Simulation summary

At the DFT (r2SCAN) level, orthorhombic Mn6OF11 [Amm2] shows a magnetic moment per atom of 1.1 Bohr magnetons per atom.

According to PBE+U, monoclinic europium calcium zinc arsenide EuCa9Zn5As10 [Cm] has a magnetic moment per atom of 0.3 Bohr magnetons per atom.

At the revTPSS level, orthorhombic zinc manganese telluride ZnMnTe2 [Pmmm] ((010) biaxial strain, ε = +0.75%) shows a magnetic moment per atom of 0.0 Bohr magnetons per atom.

According to PW91, orthorhombic NbMn intermetallic [Cmmm] has a magnetic moment per atom of 0.3 Bohr magnetons per atom.

According to PBE+U, rhombohedral vanadium tin oxide V2SnO6 [R3m] has a magnetic moment per atom of 0.0 Bohr magnetons per atom.

At the DFT (PBE) level, cubic vanadium nickel nitride VNi3N [Pm-3m] (remark: doubtful) shows a magnetic moment per atom of 0.5 Bohr magnetons per atom.

According to hybrid DFT (HSE06), tetragonal Ba2SbVO6 [P4/mmm] (FM) has a magnetic moment per atom of 0.2 Bohr magnetons per atom.

According to DFT (PBEsol), a sheet of Cr2IBr5 (-2% biaxial strain in its plane) has a magnetic moment per atom of 0.8 Bohr magnetons per atom.

According to AM05, VMnZn6 [P4/mmm] (-0.8% biaxial strain in the (001) plane) (remark: doubtful) has a magnetic moment per atom of 0.2 Bohr magnetons per atom.

At the hybrid DFT (HSE06) level, tetragonal strontium zinc vanadium oxide SrZnVO4 [I4mm] shows a magnetic moment per atom of 0.1 Bohr magnetons per atom.

According to WC, tetragonal strontium lanthanum iron oxide SrLaFe2O6 [P4/mmm] (FM) has a magnetic moment per atom of 0.6 Bohr magnetons per atom.

According to vdW-DF-C09, MnCoPtNi [Pmmm] has a magnetic moment per atom of 1.0 Bohr magnetons per atom.